At the RPBE level, a (110)-oriented surface of maslovite (BiPtTe) shows a work function of 4.56 eV.